Crystal & Case & Functional & Remark & Result \\
\hline
amorphous HfO2 with 6.7 OH per nm² & reaction O-H* + Hf(MeCp)2Me2 → O-Hf(MeCp)2Me* + CH4 (Hf(MeCp)2Me2 = dimethylbis(methylcyclopentadienyl)hafnium) at a full inhibitor layer of acetylacetone (enol) (bound by Hacac + OH* → C5H7O2* + H2O; 3.3 per nm²), 1.19 nm² cell, gas at 10 Pa & transition-state theory on rev-vdW-DF2//r2SCAN+rVV10 & not checked against measurements; from a constrained structure, not a true saddle; one patch of a glass that a learned potential made; with estimated vibrations & log10 of the forward rate constant from the adsorbed state (s⁻¹) at 250 °C -24.2 \\
α-cristobalite SiO$_2$(101) slab terminated by single silanols at a coverage of 4.9 nm⁻² & reaction O-H* + HfCp(NMe2)3 → O-Hf(NMe2)3* + CpH (with further changes of bonds; HfCp(NMe2)3 = (cyclopentadienyl)tris(dimethylamido)hafnium), lateral cell area: 1.63 nm² & r2SCAN+rVV10 & - & H–C separation at the saddle point for the bond that forms 1.38 Å; Hf–O separation at the saddle point for the bond that forms 2.22 Å; d$_{TS}$(O–H) of the bond cleaved in the reaction 1.28 Å; lower bound for the imaginary normal-mode frequency of the first-order saddle point 976 cm-1 \\
bare TiN(100) & reaction [C2H6N]* + Mo(CO)6 → [C2H6N]Mo(CO)5* + CO at a full inhibitor layer of bis(dimethylamino)dimethylsilane (bound by SiMe2(NMe2)2 → SiC4H12N* + C2H6N*; 1.1 per nm²), 1.78 nm² cell & optB88-vdW//r2SCAN+rVV10 & not checked against measurements; other bonds change too & E(adsorbed products) − E(separated reactants) -0.51 eV; energy of the separated products relative to the separated reactants 0.57 eV \\
bare Ru(0001) & reaction Mn(EtCp)2 → C14H17Mn* + H* (by C-H scission; Mn(EtCp)2 = bis(ethylcyclopentadienyl)manganese), 1.01 nm² cell, gas at 10 Pa & transition-state theory on rev-vdW-DF2//r2SCAN+rVV10 & this method missed its lab check on sticking probabilities; crowded by its periodic images; other bonds change too; the adsorbed molecule has a nearly broken bond; the gas's spin state is unsure & log10(net TOF / s⁻¹) at 150 °C, without competing reactions 4.2; log10(net TOF / s⁻¹) at 250 °C, without competing reactions 4.2; log10(net TOF / s⁻¹) at 350 °C, without competing reactions 4.1; log10(net TOF / s⁻¹) at 450 °C, without competing reactions 4.1 \\
bare tungsten(110) & reaction MoCl5 → MoCl4* + Cl* at a full inhibitor layer of benzoic acid (bound by PhCOOH → C7H5O2* + ½ H2; 2.0 per nm²), less one molecule per cell,, lateral cell area: 1.48 nm² & r2SCAN+rVV10 & not checked against measurements & E(adsorbed products) − E(separated reactants) -7.05 eV \\